Computed values

We ran DFT (r2SCAN) on the (011̄2) face of strontium magnesium tantalate (Sr₃MgTa₂O₉) (space group P3̄m1) (terminated by half a layer of O over SrTaO, from the bulk band edges) and found that its valence band maximum below the vacuum level is 5.9 eV. When the point defect Al_Zr in N2 O1 Zr2 (space group P1) (lattice site 1a (0.79 0.32 0.04), growth environment most favourable for its incorporation) is calculated with r2SCAN with HSE06 band edges, the formation energy for E_F in the middle of the band gap is 2.61 eV. We ran hybrid DFT (HSE06) on Br2 Ce1 S2 (space group C2/m) and found that its computed 1L band gap is 1.80 eV. When the point defect Sn_Bi in rhombohedral bismuth selenide (space group R3̄m) is calculated with r2SCAN+rVV10 with HSE06 band edges (remark: further charges may be stable), the emission linewidth at 300 K for hole capture by the -1 charge state is 0.26 eV. We ran DFT (r2SCAN) on Ge1 In4 La3 (110) (space group I4/mcm) (terminated by half a layer of In over La₂In₄) and found that its work function is 4.1 eV. We ran hybrid DFT (HSE06) on the point defect Hᵢ in zinc oxide (ZnO) (space group P6₃mc) and found that its (0/+1) defect level above the top of the valence band is 2.41 eV and its (0/+1) defect level below the bottom of the conduction band is 0.03 eV. We ran DFT (r2SCAN) on hcp holmium (0001) (terminated by Ho over Ho) and found that its change in distance of the outermost Ho atoms from the slab midplane on relaxation is -0.08 Å. When the (112̄0) face of barium borophosphate (BaBPO₅) (space group P3₂21) (terminated by 2 O over 2 O, Ba₂P₂, 2 O, B, O, 2 O and 2 O, from the bulk band edges) is calculated with hybrid DFT (HSE06), the valence band maximum below the vacuum level is 8.0 eV.